1. MnF3 (C2/c): r2SCAN+U+rVV10 calculated density 3.87 g/cm^3, energy above the convex hull of competing phases -104 meV per atom; vs measured: density = 3.701 g/cm³ (monoclinic, VF3 type, powder, 291 K, X-ray diffraction)
2. Y₂ScAl₃ (#194), NSP calculation: DFT-r2SCAN calculated density 3.78 g/cm^3, atomisation energy per atom 4.33 eV/atom, total DOS at the Fermi energy 0.50 per eV per atom
3. BaGe2 (Imma): DFT-r2SCAN calculated density 5.51 g/cm^3, atomisation energy per atom 3.82 eV/atom, total DOS at the Fermi energy 0.403 per eV per atom; vs measured: BaGe2 (orthorhombic BaSi2 type, Pnma): density = 5.14 g/cm³
4. pyrochlore Tm₂Mn₂O₇: r2SCAN+U calculated density 7.88 g/cm^3, energy above the convex hull of competing phases -59 meV per atom
5. Li₅OBr₃ (#44): DFT-PBE calculated density 2.91 g/cm^3, energy above the convex hull of competing phases 32 meV per atom, atomisation energy per atom 3.33 eV/atom
6. FrLiMgI₄ (#23): DFT-r2SCAN calculated density 3.83 g/cm^3, energy above the convex hull of competing phases 14 meV per atom
7. YB₂C₂ (#140): DFT-PBE calculated density 4.35 g/cm^3, energy above the convex hull of competing phases 12 meV per atom, atomisation energy per atom 6.92 eV/atom, total DOS at the Fermi energy 0.16 per eV per atom
8. YNiZn (Pnma): DFT-PBE calculated density 6.56 g/cm^3, energy above the convex hull of competing phases -18 meV per atom, atomisation energy per atom 3.81 eV/atom, total DOS at the Fermi energy 0.62 per eV per atom
9. Ba₃Fe₂O₈ (#12): r2SCAN+U calculated density 5.33 g/cm^3, energy above the convex hull of competing phases 106 meV per atom
10. ScRe3OsSi2 (Amm2): DFT-PBEsol calculated density 13.25 g/cm^3, total DOS at the Fermi energy 0.51 per eV per atom
11. Na₂CoO₃ (#63): DFT-r2SCAN calculated density 2.98 g/cm^3, atomisation energy per atom 3.96 eV/atom
12. Hf₂Ir₆B (#225): DFT-PBE calculated density 19.03 g/cm^3, energy above the convex hull of competing phases -129 meV per atom, atomisation energy per atom 7.85 eV/atom, total DOS at the Fermi energy 0.37 per eV per atom
13. NaCuZrS₃ (#63): DFT-PBE calculated density 3.80 g/cm^3, atomisation energy per atom 4.55 eV/atom
14. WFe₃B₂ (#191): DFT-PBE calculated density 10.61 g/cm^3, energy above the convex hull of competing phases 166 meV per atom, atomisation energy per atom 6.12 eV/atom, total DOS at the Fermi energy 0.55 per eV per atom
15. Sc₂IrPt₃Ga₂ (#224): DFT-PBE calculated density 12.90 g/cm^3, energy above the convex hull of competing phases 60 meV per atom, atomisation energy per atom 5.55 eV/atom, total DOS at the Fermi energy 0.63 per eV per atom
16. Rb₂AgCuF₆ (#225): DFT-PBE calculated density 4.75 g/cm^3, energy above the convex hull of competing phases -10 meV per atom, atomisation energy per atom 3.44 eV/atom, total DOS at the Fermi energy 0.12 per eV per atom
17. Li2TiV2O6 (C2/m): r2SCAN+U calculated density 3.96 g/cm^3, energy above the convex hull of competing phases 39 meV per atom
18. ScV₂B₄C (#194), NSP calculation: DFT-r2SCAN calculated density 4.75 g/cm^3, atomisation energy per atom 6.49 eV/atom, total DOS at the Fermi energy 0.41 per eV per atom
19. SrNiF₄ (#36): DFT-r2SCAN calculated density 4.61 g/cm^3, energy above the convex hull of competing phases 12 meV per atom, atomisation energy per atom 4.90 eV/atom
20. Tl₂PtI₆ (#14): r2SCAN+rVV10 calculated density 7.00 g/cm^3, energy above the convex hull of competing phases -40 meV per atom, atomisation energy per atom 2.63 eV/atom
21. Y₂GaGe₂ (#71): DFT-r2SCAN calculated density 6.06 g/cm^3, energy above the convex hull of competing phases 36 meV per atom, atomisation energy per atom 4.57 eV/atom, total DOS at the Fermi energy 0.44 per eV per atom
22. SrLaTiO₄ (#129): DFT-r2SCAN calculated density 5.82 g/cm^3, energy above the convex hull of competing phases 31 meV per atom, atomisation energy per atom 6.48 eV/atom, total DOS at the Fermi energy 0.26 per eV per atom
23. ordered K₁.₅Li₀.₅Ti₂O₅ (#8): r2SCAN+rVV10 calculated density 3.31 g/cm^3, atomisation energy per atom 5.89 eV/atom
24. Cs₂CrO₄ (#164): DFT-PBE calculated density 3.82 g/cm^3, energy above the convex hull of competing phases 25 meV per atom, atomisation energy per atom 4.61 eV/atom; vs measured: Cs2CrO4 (orthorhombic, Pnma): density = 4.237 g/cm³ (298 K)
25. Eu₂PBr₂ (#164): DFT-r2SCAN calculated density 5.19 g/cm^3, energy above the convex hull of competing phases 27 meV per atom, atomisation energy per atom 3.99 eV/atom, total DOS at the Fermi energy 1.11 per eV per atom
26. MoBr₃ (#221): r2SCAN+U calculated density 3.89 g/cm^3, energy above the convex hull of competing phases 359 meV per atom; vs measured: MoBr3 (hexagonal, P63/mcm): density = 4.89 g/cm³ (298 K)
27. Li2NiH6 (Fm-3m): DFT-r2SCAN calculated density 2.02 g/cm^3, atomisation energy per atom 2.68 eV/atom
28. (C6H8O4)(Br2) (P-1): r2SCAN+D4 calculated density 2.10 g/cm^3
29. WRuB4 (Pmmn): DFT-PBE calculated density 9.82 g/cm^3, atomisation energy per atom 7.03 eV/atom, total DOS at the Fermi energy 0.20 per eV per atom
30. CaYIr₃Al (#187): DFT-r2SCAN calculated density 11.44 g/cm^3, energy above the convex hull of competing phases -3 meV per atom, total DOS at the Fermi energy 0.81 per eV per atom
31. CdMnI₄ (#82): r2SCAN+rVV10 calculated density 4.73 g/cm^3, energy above the convex hull of competing phases 44 meV per atom, atomisation energy per atom 2.48 eV/atom
32. Ca4MgCdSb4 (Cm): DFT-r2SCAN calculated density 4.33 g/cm^3, energy above the convex hull of competing phases 0 meV per atom, atomisation energy per atom 3.15 eV/atom